First-principles data

NbMoWSSe5 (Cm) by DFT-LDA (remark: doubtful: it includes the strain energy of another functional's geometry) -> mixing energy relative to NbMo2SSe5 and NbW2SSe5 in the Cm structure -1.989 meV/atom